First-principles data

- HgCd$_2$Mg$_2$Se$_5$ (P3m1), (11$\bar{2}$0) biaxial strain, ε = +3%: MACE-MPA-0 (machine-learned potential) energy relative to the unstrained cell 10.33 meV/atom, mean in-plane stress, positive in tension 1.914 GPa
- MoAsI (Pnma), pressurized to 4 GPa: DFT-LDA density of states within about 0.4 eV of the Fermi level 0.547 states/eV per atom
- BiTeCl (P6$_3$mc), (0001) biaxial strain, ε = +2%: PET-MAD-S 1.6+D3(BJ) (machine-learned potential) energy relative to the unstrained cell 4.056 meV/atom, mean in-plane stress, positive in tension 0.971 GPa
- IrMoO5 (Amm2), +2.4% biaxial strain in the (001) plane, other dimensions held: MACE-MPA-0 (machine-learned potential) energy relative to the unstrained cell 19.81 meV/atom, mean in-plane stress, positive in tension 9.093 GPa